Relaxed structures from a DFT study of interstitial O near the interface of SiO2 on Si3N4

They can include metastable forms and reference structures, such as a clean host or a free molecule. Learned potentials proposed many of the starting structures, and made any amorphous part.

A periodic cell (H11N81O76Si97), relaxed in r2SCAN:
265
Lattice="11.3 0 0 0 11.3 0 0.0291 0.0511 25.4063" pbc="T T T"
Si 1.045 7.96 0.005
O 6.32 10.171 0.164
Si 6.875 8.644 0.261
Si 3.219 9.752 0.322
O 10.479 10.619 0.304
N 1.811 6.507 0.387
N 10.718 7.893 0.473
Si 9.627 2.401 0.72
O 5.027 5.946 0.788
O 8.894 5.951 0.796
N 4.184 8.389 0.852
N 1.671 9.304 0.886
O 11.077 3.069 1.039
Si 1.133 2.112 1.061
Si 6.18 4.837 1.078
N 3.787 11.176 1.085
N 8.259 3.182 1.327
Si 3.507 3.873 1.311
Si 5.522 10.948 1.298
N 6.278 1.076 1.633
O 2.57 2.583 1.636
Si 10.087 6.748 1.606
N 5.117 3.544 1.7
N 9.278 0.962 1.8
N 6.643 8.007 1.863
Si 10.621 11.19 1.854
Si 1.577 6.176 2.011
Si 7.778 1.655 2.086
N 11.253 5.582 2.093
N 0.683 0.938 2.197
N 2.761 4.993 2.356
Si 5.04 8.457 2.403
N 7.073 5.337 2.506
Si 1.301 9.242 2.588
Si 5.522 2.2 2.731
N 10.982 9.844 2.846
N 5.207 10.099 2.82
Si 8.021 3.955 2.855
Si 3.756 11.064 2.885
Si 7.399 6.98 3.014
N 9.165 7.209 3.033
H 10.257 9.163 3.042
N 1.485 7.598 3.114
N 7.072 2.584 3.444
Si 10.998 4.648 3.508
H 3.657 6.902 3.497
N 2.387 10.229 3.514
N 4.297 1.313 3.63
N 4.417 7.526 3.722
Si 0.713 1.719 3.832
N 0.898 3.452 3.763
N 9.498 3.886 3.766
Si 2.406 4.268 3.864
H 9.724 1.872 4.095
N 10.469 1.294 4.453
Si 9.67 6.738 4.641
N 6.835 7.419 4.644
N 2.428 5.699 4.746
N 11.175 6.019 4.715
Si 1.352 6.952 4.758
N 1.957 1.165 4.919
N 3.447 3.55 5.016
Si 3.526 1.885 5.118
Si 1.897 10.737 5.108
H 7.418 2.466 5.228
N 8.436 5.564 5.176
Si 5.246 7.24 5.197
Si 9.035 4.024 5.488
N 0.331 10.412 5.677
Si 10.283 0.315 5.786
N 8.073 2.706 5.984
Si 3.311 5.011 5.982
Si 7.781 6.856 5.985
N 9.272 7.77 5.952
N 4.869 5.691 6.052
N 1.853 7.72 6.246
N 3.076 10.155 6.244
N 8.921 10.684 6.293
H 10.885 4.972 6.391
H 5.563 10.692 6.404
N 5.061 8.3 6.595
N 4.181 1.543 6.691
N 10.196 4.281 6.672
Si 3.35 8.54 6.83
Si 9.292 9.098 6.955
Si 4.294 11.139 6.967
N 10.744 0.861 7.316
N 2.274 5.177 7.389
Si 0.364 10.647 7.385
Si 5.789 5.28 7.465
N 6.994 6.565 7.454
Si 7.471 2.496 7.572
N 6.067 3.552 7.666
Si 1.823 6.801 7.766
N 7.687 9.181 7.786
Si 7.977 10.914 7.764
N 6.794 0.879 7.932
Si 6.321 8.152 7.892
N 10.766 9.306 7.983
Si 4.678 2.554 8.097
N 1.637 0.209 8.16
N 0.591 3.158 8.3
Si 10.257 3.793 8.269
Si 0.534 1.494 8.424
N 3.162 7.693 8.353
N 8.927 2.719 8.535
Si 1.96 4.067 8.648
N 4.225 10.843 8.697
N 3.267 3.087 8.89
N 4.889 5.537 8.878
N 0.578 6.957 8.965
N 8.876 11.181 9.205
Si 5.665 0.373 9.25
Si 0.245 8.614 9.326
Si 2.605 10.965 9.445
Si 4.29 7.014 9.467
N 5.606 8.148 9.494
Si 9.405 1.473 9.623
N 10.22 4.858 9.611
H 5.256 4.976 9.639
N 5.102 1.862 9.721
N 1.704 9.548 9.889
N 11.092 1.264 9.987
H 9.364 4.845 10.146
N 1.708 4.831 10.184
Si 0.245 5.74 10.225
N 6.464 10.65 10.317
Si 3.572 2.297 10.427
N 2.424 0.989 10.682
Si 8.05 11.178 10.694
N 10.909 8.693 10.915
Si 5.856 9.143 10.864
N 8.436 1.578 11.019
N 3.856 6.493 11.056
H 8.797 7.062 11.057
Si 0.661 0.853 11.386
Si 2.925 5.019 11.372
Si 1.184 9.211 11.489
N 3.688 3.48 11.714
Si 9.976 7.548 11.787
N 11.162 6.252 11.858
O 7.03 8.729 11.944
N 4.451 9.183 11.924
N 8.706 10.736 12.242
Si 3.763 7.637 12.335
N 0.964 10.675 12.299
N 2.035 8.006 12.423
Si 9.092 1.147 12.519
N 10.787 1.581 12.604
O 2.226 5.404 12.803
O 5.653 4.744 12.895
Si 1.148 6.606 12.954
Si 7.434 9.926 13.013
N 6.087 11.054 13.052
Si 4.582 3.538 13.233
N 9.625 8.168 13.343
Si 4.597 10.249 13.327
H 10.192 8.987 13.541
O 5.468 2.248 13.571
O 3.26 11.149 13.562
O 8.08 1.587 13.736
N 4.667 7.034 13.754
Si 1.698 10.745 13.833
Si 6.031 5.955 13.903
O 7.477 6.748 13.909
Si 6.527 1.128 13.981
Si 0.158 1.892 14.116
O 1.341 2.982 14.059
O 0.83 6.874 14.533
Si 8.424 7.944 14.539
O 3.677 3.739 14.609
O 0.86 0.529 14.66
O 1.544 9.413 14.704
N 7.567 9.435 14.661
N 4.833 9.519 14.892
O 10.376 2.366 15.195
Si 2.306 3.247 15.349
O 6.204 5.126 15.3
Si 4.523 7.887 15.252
O 6.366 0.512 15.491
Si 1.54 8.002 15.476
Si 6.265 10.166 15.623
O 3.057 7.589 15.844
O 9.124 7.776 15.984
O 2.445 1.844 16.211
O 1.529 4.326 16.327
O 5.641 7.352 16.33
O 10.506 5.738 16.716
Si 6.35 5.92 16.698
Si 10.268 2.063 16.775
O 0.826 8.212 16.901
O 8.725 1.679 16.985
O 0.064 0.97 17.225
Si 9.329 6.733 17.199
O 6.098 9.889 17.217
Si 1.675 0.894 17.344
Si 0.26 4.667 17.314
O 7.854 6.043 17.295
O 1.937 10.571 17.479
O 10.653 3.371 17.623
O 5.525 5.067 17.752
Si 1.215 9.241 18.11
Si 7.979 1.718 18.411
O 4.707 2.767 18.417
O 6.805 0.667 18.531
O 9.733 7.386 18.639
Si 5.792 10.743 18.561
O 2.248 1.583 18.701
O 7.318 3.182 18.667
O 0.747 5.211 18.742
O 4.346 0.142 18.752
Si 5.845 3.868 18.774
O 11.081 9.64 18.76
Si 3.808 1.626 19.135
O 2.132 8.427 19.202
O 9.131 1.185 19.411
Si 9.99 8.722 19.54
O 8.539 9.398 19.737
O 6.01 9.812 19.869
O 5.769 4.609 20.204
O 3.852 6.538 20.171
Si 0.788 4.996 20.342
Si 2.536 7.463 20.462
O 1.867 3.821 20.595
O 3.88 2.063 20.691
Si 7.347 9.78 20.779
O 1.33 6.438 20.882
Si 9.058 0.809 20.981
O 10.662 4.523 21.006
Si 4.827 5.591 21.081
O 10.603 8.594 21.053
O 7.704 11.27 21.339
Si 3.089 3.236 21.476
O 10.293 11.201 21.458
O 9.094 2.267 21.62
O 2.926 8.396 21.742
O 3.963 4.521 21.95
O 5.729 6.531 22.014
O 7.169 8.745 21.998
Si 9.965 3.521 22.111
Si 10.864 9.835 22.098
O 1.136 10.175 22.323
O 2.509 2.503 22.767
Si 6.731 7.454 22.876
O 11.151 2.867 22.977
O 8.831 4.221 23.005
Si 2.212 9.156 22.97
O 8.053 6.598 23.234
O 10.151 9.43 23.489
Si 1.289 3.05 23.648
O 1.422 4.715 23.733
O 1.275 8.124 23.813
O 3.665 6.594 24.021
Si 8.244 5.238 24.082
O 3.223 9.811 24.071
N 6.081 7.835 24.409
Si 2.525 5.555 24.588
H 9.557 2.049 24.725
O 1.368 1.998 24.883
O 6.941 4.818 24.977
O 9.576 5.361 25.056
Si 9.958 9.279 25.086
O 3.343 4.282 25.172
Si 4.694 7.198 25.159
O 8.441 8.891 25.338

A periodic cell (H11N81O76Si97, charge +2), relaxed in r2SCAN:
265
Lattice="11.3 0 0 0 11.3 0 0.0291 0.0511 25.4063" pbc="T T T"
O 8.401 9.106 0.015
O 8.543 6.368 0.105
O 6.177 10.119 0.075
Si 6.882 8.653 0.193
N 1.711 6.449 0.35
N 10.64 7.976 0.335
Si 3.195 9.7 0.296
O 10.619 10.685 0.279
Si 9.649 2.235 0.651
O 5.039 5.917 0.783
N 4.163 8.329 0.816
N 1.662 9.231 0.884
O 11.104 2.894 0.953
Si 6.149 4.762 1.036
Si 1.189 1.997 1.053
Si 9.695 6.816 1.135
N 3.746 11.127 1.101
O 10.479 5.36 1.176
N 8.321 3.075 1.266
Si 3.519 3.821 1.315
Si 5.486 10.908 1.258
N 6.285 1.007 1.615
O 2.563 2.567 1.704
N 5.122 3.481 1.701
N 9.288 0.851 1.816
N 6.633 7.979 1.8
Si 10.663 11.136 1.87
Si 1.657 6.141 1.985
Si 7.797 1.57 2.055
N 0.158 5.246 2.134
N 0.733 0.865 2.236
Si 5.029 8.399 2.348
N 2.842 4.974 2.38
N 7.15 5.263 2.389
Si 1.304 9.174 2.571
Si 5.546 2.137 2.717
Si 8.075 3.869 2.764
N 9.147 7.118 2.823
N 10.984 9.761 2.836
N 5.193 10.039 2.784
Si 7.38 6.914 2.903
H 10.255 9.061 2.922
Si 3.75 11.008 2.887
N 1.479 7.519 3.086
N 7.107 2.532 3.397
H 3.724 6.771 3.429
N 2.393 10.143 3.521
N 4.325 1.252 3.632
Si 11.049 4.489 3.613
N 9.517 3.8 3.745
N 4.424 7.454 3.678
Si 0.772 1.631 3.853
N 0.969 3.354 3.869
Si 2.463 4.204 3.867
H 9.759 1.758 4.009
N 10.508 1.244 4.445
Si 9.677 6.717 4.458
N 11.177 5.975 4.641
N 6.847 7.326 4.572
Si 1.374 6.891 4.735
N 2.433 5.629 4.759
N 2.009 1.085 4.938
N 3.502 3.495 5.029
Si 3.571 1.825 5.124
N 8.482 5.537 5.109
Si 5.257 7.158 5.149
Si 1.925 10.665 5.111
H 7.42 2.411 5.19
Si 9.02 3.966 5.44
N 0.352 10.364 5.674
Si 10.303 0.267 5.765
N 9.292 7.771 5.793
Si 7.823 6.831 5.918
N 8.058 2.671 5.955
Si 3.33 4.954 5.992
N 4.891 5.642 6.034
N 1.872 7.67 6.224
N 3.106 10.102 6.25
N 8.937 10.655 6.271
H 10.84 4.996 6.366
H 5.579 10.601 6.452
N 10.172 4.283 6.643
N 5.083 8.21 6.567
N 4.219 1.489 6.7
Si 3.367 8.494 6.806
Si 9.323 9.057 6.878
Si 4.31 11.09 6.994
N 10.761 0.83 7.29
N 2.297 5.151 7.393
Si 5.827 5.239 7.448
N 7.047 6.519 7.395
Si 0.383 10.611 7.379
Si 7.473 2.453 7.551
N 6.074 3.512 7.653
N 7.731 9.123 7.739
Si 1.834 6.772 7.76
Si 8.006 10.863 7.757
N 6.822 0.834 7.93
Si 6.376 8.092 7.888
N 10.772 9.264 7.948
N 1.649 0.189 8.148
Si 4.683 2.521 8.103
N 0.573 3.154 8.262
Si 10.239 3.792 8.259
N 3.185 7.672 8.34
Si 0.542 1.474 8.401
N 8.936 2.692 8.495
Si 1.966 4.048 8.652
N 4.232 10.813 8.717
N 3.265 3.057 8.884
N 4.931 5.525 8.855
N 0.587 6.93 8.946
N 8.907 11.15 9.194
Si 5.678 0.347 9.259
Si 0.238 8.585 9.311
Si 2.61 10.954 9.45
Si 4.325 6.991 9.468
N 5.648 8.118 9.478
Si 9.412 1.46 9.603
H 5.267 4.944 9.617
N 10.207 4.858 9.591
N 5.109 1.839 9.718
N 1.702 9.522 9.863
N 11.103 1.267 9.96
H 9.359 4.834 10.141
N 1.7 4.806 10.177
Si 0.241 5.726 10.224
N 6.5 10.618 10.289
Si 3.58 2.283 10.44
N 2.419 0.981 10.673
Si 8.073 11.16 10.697
N 10.905 8.674 10.897
Si 5.883 9.124 10.865
N 8.442 1.569 10.983
N 3.86 6.481 11.042
H 8.789 7.05 11.052
Si 0.653 0.862 11.39
Si 2.924 5.006 11.372
Si 1.178 9.2 11.479
N 3.675 3.469 11.717
N 11.162 6.253 11.845
Si 9.958 7.541 11.793
O 7.057 8.739 11.945
N 4.468 9.178 11.901
N 8.72 10.753 12.248
Si 3.769 7.639 12.328
N 0.953 10.673 12.27
N 2.037 7.998 12.393
Si 9.088 1.174 12.508
N 10.793 1.607 12.588
O 2.222 5.403 12.789
O 5.599 4.756 12.935
Si 1.149 6.607 12.953
Si 7.439 9.945 13.022
N 6.094 11.077 13.017
Si 4.533 3.549 13.277
N 9.613 8.166 13.342
Si 4.614 10.263 13.311
O 3.264 11.15 13.498
O 5.411 2.251 13.591
H 10.212 8.955 13.568
O 8.043 1.648 13.673
N 4.651 7.068 13.757
Si 1.71 10.762 13.807
Si 6.009 5.973 13.928
O 7.455 6.766 13.898
Si 6.509 1.155 13.961
Si 0.116 1.909 14.14
O 1.191 3.103 14.185
O 0.833 6.889 14.521
Si 8.405 7.952 14.545
O 0.911 0.577 14.616
O 3.598 3.762 14.621
O 1.539 9.425 14.658
N 7.558 9.455 14.664
N 4.841 9.568 14.891
O 10.238 2.195 15.183
O 6.185 5.176 15.335
Si 4.511 7.939 15.252
Si 2.238 3.318 15.427
O 6.386 0.543 15.469
Si 1.527 8.032 15.469
Si 6.276 10.207 15.654
O 3.046 7.638 15.846
O 9.108 7.8 15.982
O 2.406 1.895 16.236
O 5.655 7.441 16.311
O 1.52 4.396 16.454
Si 6.328 6.002 16.721
Si 10.21 2.027 16.79
O 10.501 5.83 16.815
O 0.783 8.272 16.866
O 0.051 0.992 17.249
O 8.712 1.608 17.152
Si 9.297 6.813 17.249
O 7.822 6.116 17.336
O 6.132 9.992 17.259
Si 1.657 0.931 17.368
Si 0.198 4.698 17.397
O 10.563 3.401 17.524
O 1.937 10.609 17.462
O 5.429 5.208 17.756
Si 1.156 9.306 18.077
O 4.63 2.86 18.346
Si 7.933 1.863 18.538
O 7.224 3.32 18.576
Si 5.802 10.831 18.619
O 4.345 0.222 18.725
O 6.811 0.757 18.706
O 2.217 1.617 18.728
Si 5.748 3.972 18.732
O 9.655 7.535 18.669
O 11.021 9.77 18.676
O 0.555 5.134 18.898
Si 3.789 1.7 19.107
O 1.994 8.455 19.196
Si 9.942 8.9 19.518
O 9.009 1.611 19.711
O 8.518 9.617 19.753
O 5.991 9.917 19.949
O 3.689 6.548 20.108
O 5.669 4.676 20.183
Si 2.405 7.495 20.449
Si 0.679 5.004 20.501
O 3.899 2.168 20.65
O 1.773 3.834 20.727
Si 7.343 9.909 20.844
O 1.218 6.481 20.946
Si 4.711 5.669 21.025
O 10.598 8.832 21.018
Si 8.95 1.073 21.233
O 10.607 4.574 21.31
O 7.674 0.076 21.497
Si 3.084 3.279 21.489
O 10.259 0.172 21.55
O 2.835 8.453 21.703
O 5.55 6.722 21.896
O 3.908 4.602 21.959
O 7.231 8.771 22
O 8.917 2.466 22.078
Si 10.829 10.058 22.078
O 1.106 10.305 22.38
Si 10.007 3.602 22.493
O 2.626 2.468 22.79
Si 6.689 7.443 22.761
Si 2.156 9.212 22.943
O 7.867 6.345 22.988
O 11.229 2.707 23.054
O 10.063 9.595 23.434
Si 1.383 2.934 23.671
O 9.333 4.423 23.747
O 1.428 4.617 23.753
O 1.237 8.152 23.78
O 3.648 6.56 24.035
O 3.197 9.807 24.061
Si 8.162 5.41 24.276
N 6.133 7.774 24.366
Si 2.511 5.504 24.57
H 9.543 1.807 24.688
O 1.541 1.878 24.905
O 6.873 4.657 24.954
Si 9.95 9.435 25.018
Si 4.723 7.156 25.121
O 3.346 4.256 25.193
Si 1.017 7.988 25.362

A periodic cell (H11N81O76Si97, charge -1, net moment 1 μB), relaxed in r2SCAN:
265
Lattice="11.3 0 0 0 11.3 0 0.0291 0.0511 25.4063" pbc="T T T"
O 6.246 10.104 0.134
Si 6.883 8.599 0.235
N 1.732 6.482 0.326
Si 3.235 9.733 0.302
Si 9.812 3.084 0.352
N 10.692 7.959 0.444
O 8.657 6.327 0.486
O 10.281 10.717 0.477
O 5.018 5.909 0.77
N 4.161 8.349 0.838
N 1.669 9.305 0.844
Si 1.119 2.036 1.032
O 11.279 3.181 1.074
Si 6.162 4.804 1.07
N 3.798 11.157 1.077
Si 3.46 3.796 1.307
Si 5.542 10.936 1.278
Si 9.897 6.729 1.42
N 8.556 2.924 1.483
N 6.334 1.062 1.572
O 2.576 2.458 1.618
N 5.086 3.517 1.71
N 6.624 7.961 1.837
Si 1.468 6.126 1.938
N 11.11 5.606 2.036
Si 10.525 11.113 2.055
N 0.541 0.952 2.222
Si 7.868 1.501 2.172
N 2.653 4.928 2.303
Si 5.043 8.44 2.374
N 7.122 5.24 2.475
N 8.943 0.25 2.56
Si 1.342 9.186 2.551
Si 5.557 2.163 2.686
N 5.225 10.081 2.8
Si 8.055 3.853 2.856
N 11.06 9.738 2.904
Si 3.779 11.04 2.867
Si 7.393 6.917 2.957
N 9.127 7.186 2.978
N 1.515 7.538 3.06
H 10.336 9.048 3.067
N 7.08 2.524 3.44
Si 10.951 4.67 3.472
H 3.543 7.026 3.474
N 2.4 10.208 3.489
N 4.324 1.284 3.612
N 4.395 7.518 3.692
Si 0.683 1.746 3.817
N 0.852 3.473 3.788
N 9.491 3.876 3.828
Si 2.368 4.267 3.845
H 9.749 2.045 4.221
N 10.42 1.315 4.441
Si 9.646 6.766 4.578
N 6.799 7.385 4.595
N 2.419 5.691 4.73
N 11.153 6.041 4.681
Si 1.341 6.941 4.711
N 1.949 1.167 4.873
N 3.428 3.542 4.983
Si 3.528 1.879 5.072
Si 1.88 10.739 5.063
H 7.43 2.485 5.223
N 8.433 5.593 5.171
Si 5.219 7.224 5.159
Si 9.021 4.071 5.515
N 0.311 10.441 5.66
Si 10.252 0.325 5.777
Si 7.757 6.881 5.946
N 9.242 7.81 5.898
N 8.067 2.737 5.996
Si 3.297 4.996 5.956
N 4.849 5.683 6.04
N 1.842 7.719 6.212
N 3.046 10.165 6.232
N 8.899 10.703 6.299
H 10.849 5.036 6.42
H 5.54 10.695 6.406
N 5.043 8.296 6.566
N 4.161 1.552 6.674
N 10.168 4.342 6.711
Si 3.334 8.544 6.797
Si 9.273 9.11 6.928
Si 4.266 11.148 6.953
N 10.727 0.881 7.304
N 2.26 5.177 7.373
Si 5.774 5.292 7.447
N 6.979 6.58 7.427
Si 0.354 10.664 7.364
Si 7.456 2.51 7.574
N 6.048 3.562 7.667
Si 1.81 6.804 7.735
N 7.67 9.19 7.78
Si 7.962 10.921 7.764
N 6.782 0.89 7.931
Si 6.301 8.16 7.866
N 10.756 9.32 7.965
Si 4.659 2.56 8.081
N 1.618 0.226 8.157
N 0.57 3.172 8.312
Si 10.238 3.816 8.289
N 3.144 7.702 8.331
Si 0.512 1.508 8.419
N 8.911 2.734 8.547
Si 1.947 4.078 8.639
N 4.205 10.855 8.688
N 3.251 3.094 8.885
N 4.878 5.553 8.865
N 0.567 6.963 8.949
Si 5.647 0.381 9.24
N 8.859 11.19 9.208
Si 0.233 8.623 9.307
Si 4.273 7.029 9.449
Si 2.589 10.977 9.435
N 5.588 8.164 9.478
Si 9.389 1.482 9.624
N 10.209 4.87 9.639
H 5.251 4.995 9.625
N 5.086 1.87 9.713
N 1.693 9.556 9.879
N 11.075 1.27 9.987
N 1.705 4.846 10.178
H 9.371 4.838 10.199
Si 0.243 5.757 10.222
N 6.446 10.663 10.316
Si 3.56 2.306 10.419
N 2.41 0.998 10.681
Si 8.033 11.189 10.695
N 10.901 8.696 10.904
Si 5.847 9.15 10.854
N 8.423 1.587 11.025
N 3.854 6.504 11.048
H 8.791 7.063 11.07
Si 0.65 0.859 11.382
Si 2.923 5.03 11.365
Si 1.177 9.215 11.477
N 3.683 3.489 11.712
Si 9.973 7.556 11.788
N 11.163 6.264 11.861
O 7.023 8.737 11.937
N 4.45 9.187 11.927
N 8.695 10.742 12.242
Si 3.763 7.642 12.332
N 0.955 10.676 12.294
N 2.033 8.015 12.419
Si 9.082 1.151 12.522
N 10.778 1.584 12.608
O 2.228 5.415 12.799
O 5.649 4.746 12.916
Si 1.148 6.616 12.955
Si 7.427 9.927 13.015
N 6.082 11.058 13.056
Si 4.57 3.542 13.239
N 9.623 8.177 13.346
Si 4.596 10.249 13.333
H 10.19 8.997 13.542
O 5.454 2.248 13.576
O 3.254 11.143 13.561
O 8.069 1.594 13.738
N 4.669 7.042 13.757
Si 1.691 10.741 13.827
Si 6.032 5.96 13.919
O 7.479 6.755 13.916
Si 6.517 1.131 13.986
Si 0.15 1.89 14.124
O 1.323 2.991 14.075
O 0.828 6.877 14.534
O 3.663 3.742 14.613
Si 8.428 7.95 14.551
O 0.862 0.529 14.655
O 1.532 9.412 14.703
N 7.564 9.439 14.666
N 4.834 9.526 14.903
O 10.365 2.339 15.209
O 6.213 5.142 15.32
Si 4.523 7.894 15.256
Si 2.294 3.25 15.364
O 6.362 0.517 15.497
Si 1.536 8.005 15.482
Si 6.265 10.172 15.643
O 3.055 7.592 15.838
O 9.134 7.782 15.993
O 2.443 1.843 16.215
O 1.52 4.329 16.342
O 5.634 7.362 16.34
O 10.492 5.74 16.744
Si 6.349 5.935 16.724
Si 10.278 2.04 16.794
O 0.838 8.211 16.913
O 8.746 1.633 17.019
O 0.084 0.953 17.235
Si 9.335 6.758 17.233
O 6.11 9.9 17.237
Si 0.252 4.668 17.341
O 7.848 6.084 17.326
Si 1.694 0.88 17.355
O 1.969 10.557 17.48
O 10.655 3.359 17.623
O 5.52 5.076 17.768
Si 1.266 9.22 18.132
Si 7.993 1.725 18.442
O 4.714 2.749 18.402
O 6.822 0.668 18.567
O 7.32 3.192 18.621
Si 5.821 10.736 18.606
O 2.268 1.566 18.708
O 9.758 7.42 18.663
O 4.37 0.129 18.791
Si 5.842 3.858 18.774
O 0.733 5.212 18.763
O 11.151 9.632 18.807
Si 3.825 1.617 19.153
O 2.21 8.389 19.185
O 9.13 1.245 19.474
Si 10.023 8.753 19.584
O 8.572 9.436 19.732
O 6.054 9.806 19.907
O 5.768 4.552 20.216
O 3.925 6.525 20.265
Si 0.779 5.006 20.373
Si 2.594 7.447 20.483
O 1.894 3.854 20.59
O 3.891 2.074 20.698
Si 7.397 9.762 20.822
O 1.356 6.454 20.878
O 10.654 4.555 21.027
Si 9.051 0.885 21.056
O 10.597 8.676 21.116
Si 4.9 5.546 21.156
O 7.743 11.254 21.393
Si 3.084 3.235 21.493
O 10.333 11.308 21.484
O 9.002 2.344 21.685
O 2.957 8.422 21.733
O 3.995 4.483 22
O 7.248 8.671 21.992
O 5.897 6.413 22.059
Si 10.903 9.944 22.13
Si 9.844 3.647 22.183
O 1.193 10.232 22.289
O 2.439 2.46 22.727
Si 6.877 7.375 22.933
O 11.067 2.91 22.978
O 8.712 4.445 22.957
Si 2.234 9.185 22.953
O 8.225 6.69 23.452
Si 1.225 3.014 23.62
O 10.244 9.627 23.563
O 1.432 4.677 23.686
O 1.277 8.156 23.771
O 3.654 6.554 24.015
O 3.251 9.82 24.055
Si 8.467 5.344 24.434
N 6.082 7.79 24.394
Si 2.505 5.517 24.571
O 1.313 1.922 24.84
H 9.763 1.929 24.922
O 9.814 4.536 25.009
O 7.035 4.682 25.082
Si 4.695 7.166 25.14
Si 9.929 9.376 25.128
O 3.305 4.24 25.176
O 8.398 9.024 25.253
Si 1.038 8.021 25.365
